Calculated properties

| Compound | Space group | Functional | AFQMC correction to the cohesive energy [eV/atom] |
|---|---|---|---|
| Cs2 F6 Li1 Tl1 | Fm-3m | AFQMC on cohesion (against r2SCAN) | 0.02 |
| B2 C2 Sr1 | I4/mcm | AFQMC on cohesion (against r2SCAN) | -0.17 |
| Ba1 Mg2 P2 | P-3m1 | AFQMC on cohesion (against r2SCAN+rVV10) | -0.16 |
| Ca2 N2 Zn1 | I4/mmm | AFQMC on cohesion (against r2SCAN) | -0.19 |
| ZnAlSbTe | R3m | AFQMC on cohesion (against r2SCAN+rVV10) | -0.08 |
| K2AlH4F | P4/mmm | AFQMC on cohesion (against r2SCAN) | 0.00 |
| Ag1 P1 Sr1 | P63/mmc | AFQMC on cohesion (against r2SCAN) | -0.11 |
| Na2HgSe2 | I4/mmm | AFQMC on cohesion (against r2SCAN) | 0.05 |
| calcite-type indium(III) borate | - | AFQMC on cohesion (against r2SCAN) | -0.01 |
| magnesium germanium diarsenide | I-42d | AFQMC on cohesion (against r2SCAN) | 0.03 |
| LiCaSb | F-43m | AFQMC on cohesion (against r2SCAN) | 0.00 |
| Ba1 Ca1 I1 N1 | R-3m | AFQMC on cohesion (against r2SCAN+rVV10) | -0.24 |
| monoclinic zinc molybdenum oxide | - | AFQMC on cohesion (against r2SCAN) | -0.02 |
| zinc-blende InP | F-43m | AFQMC on cohesion (against r2SCAN) | 0.11 |
| barium zinc fluoride | Cmc21 | AFQMC on cohesion (against r2SCAN) | -0.07 |
| O1 Sc2 Se2 | C2/m | AFQMC on cohesion (against r2SCAN) | -0.07 |
| Ba1 F1 P1 Zn1 | P4/nmm | AFQMC on cohesion (against r2SCAN) | -0.11 |
| Ba1 O6 W2 | C2/m | AFQMC on cohesion (against r2SCAN) | 0.03 |
| In4AsP3 | I-42m | AFQMC on cohesion (against r2SCAN) | 0.12 |
| orthorhombic silicon(IV) selenide | - | AFQMC on cohesion (against r2SCAN+rVV10) | -0.06 |
| Br4 Na2 Sn1 | Cmmm | AFQMC on cohesion (against r2SCAN+rVV10) | -0.01 |
| NaGaP | C2/m | AFQMC on cohesion (against r2SCAN) | 0.06 |
| Ba2MgSeO6 | Fm-3m | AFQMC on cohesion (against r2SCAN) | -0.01 |
| As2 O2 Sr2 Zn3 | I4/mmm | AFQMC on cohesion (against r2SCAN) | -0.11 |